According to PBE+rVV10L, SiGe7 (Cm) has an electronic density of states near the Fermi level (within about 0.2 eV) of 0.027 states/eV per atom.
According to LDA, SrPbCuO3 (Imm2) (10 GPa) has an electronic density of states near the Fermi level (within about 0.2 eV) of 0.124 states/eV per atom.
According to PBEsol, Co2Pd (P-3m1) (+1.5% biaxial strain in the (0001) plane) has an electronic density of states near the Fermi level (within about 0.2 eV) of 0.840 states/eV per atom, a Fermi-surface average of vF of 3.827 10⁵ m/s, a spin polarization near EF of -60.66 % and a maximum local spin moment of 1.792 Bohr magnetons.
According to LAK, rock-salt GaAs (Fm-3m) has an electronic density of states near the Fermi level (within about 0.2 eV) of 0.545 states/eV per atom, a Fermi-surface average of vF of 8.951 10⁵ m/s and an E − EZB of 579.0 meV atom⁻¹.
According to WC, ZrTaTi2Si4 (Pmmm) (-3.6% biaxial strain parallel to (100)) has an electronic density of states near the Fermi level (within about 0.2 eV) of 0.575 states/eV per atom.
According to PBEsol, MgCuPCl (Pmm2) has an electronic density of states near the Fermi level (within about 0.2 eV) of 0.240 states/eV per atom and a Fermi-surface average of vF of 4.704 10⁵ m/s.
According to LDA, a sheet of Nb2SeTe3 (+1.6% uniaxial strain along a shortest lattice vector, other dimensions held) has an electronic density of states near the Fermi level (within about 0.2 eV) of 0.886 states/eV per atom.
At the LDA level, SnWS4 (P3m1) shows an electronic density of states near the Fermi level (within about 0.2 eV) of 0.231 states/eV per atom.
At the PBEsol level, GeTeSe4 (Cmmm) (at 3 GPa) (remark: doubtful: the cell's symmetry or starting geometry may have kept it from a lower structure) shows an electronic density of states near the Fermi level (within about 0.2 eV) of 0.518 states/eV per atom.
According to r2SCAN, Ru2NiSi6 (Immm) has an electronic density of states near the Fermi level (within about 0.2 eV) of 0.310 states/eV per atom.
At the PBE level, Ti2NiCN2 (P3m1) shows an electronic density of states near the Fermi level (within about 0.2 eV) of 0.506 states/eV per atom.
According to rSCAN, FePd (Pm-3m) (remark: not the ground state) has an electronic density of states near the Fermi level (within about 0.2 eV) of 1.078 states/eV per atom, a Fermi-surface average of vF of 3.323 10⁵ m/s, a spin polarization near EF of -75.89 % and a maximum local spin moment of 3.262 Bohr magnetons. Experiment gives FePd (CuAu (L1_0) type, ordered, P4/mmm) an ordered moment of 2.9 μB (for Fe, extrapolated to 0 K, neutron diffraction and magnetization).
At the WC level, an atomically thin sheet of AuInS2 (remark: doubtful) shows an electronic density of states near the Fermi level (within about 0.2 eV) of 0.121 states/eV per atom.
According to rev-vdW-DF2, TaAsCl (R3m) (strained +2.4% in shear between [1-100] and [0001]) has an electronic density of states near the Fermi level (within about 0.2 eV) of 0.558 states/eV per atom, a Fermi-surface average of vF of 3.534 10⁵ m/s, a ΔE vs. the undeformed cell of 0.420 meV atom⁻¹ and a stress in shear of 0.288 GPa.
According to WC, Mg6AuAg (P4/mmm) has an electronic density of states near the Fermi level (within about 0.2 eV) of 0.341 states/eV per atom.
According to r2SCAN, CsCl-type TiRu has an electronic density of states near the Fermi level (within about 0.2 eV) of 0.237 states/eV per atom and a Fermi-surface average of vF of 6.662 10⁵ m/s.
According to RPBE+SOC, HfSnS4 (Cmmm) has an electronic density of states near the Fermi level (within about 0.2 eV) of 0.066 states/eV per atom.
At the MS2 level, anti-CdI2-type Ti2O shows an electronic density of states near the Fermi level (within about 0.2 eV) of 0.338 states/eV per atom and a Fermi-surface average of vF of 4.085 10⁵ m/s.
At the r2SCAN level, MoPt (P4/mmm) shows an electronic density of states near the Fermi level (within about 0.2 eV) of 0.820 states/eV per atom and a Fermi-surface average of vF of 4.639 10⁵ m/s.
According to revTPSS, WSe3 (P4/nmm) (remark: doubtful) has an electronic density of states near the Fermi level (within about 0.2 eV) of 0.192 states/eV per atom.
At the r²SCAN+rVV10 level, La2ScO2 (I4/mmm) (remark: doubtful: a missing or small moment may come from starting with too little spin, or none) shows an electronic density of states near the Fermi level (within about 0.2 eV) of 1.395 states/eV per atom.
According to r2SCAN, CuAl3 (C2/m) (under uniaxial strain of +2.4% in the [100] direction, other dimensions fixed) has an electronic density of states near the Fermi level (within about 0.2 eV) of 0.341 states/eV per atom.
According to TPSS, hcp Zn (P63/mmc) (+1% [0001] uniaxial strain) has an electronic density of states near the Fermi level (within about 0.2 eV) of 0.196 states/eV per atom and a Fermi-surface average of vF of 14.64 10⁵ m/s.
At the WC level, AuIn2Sb2 (P-1) shows an electronic density of states near the Fermi level (within about 0.2 eV) of 0.389 states/eV per atom.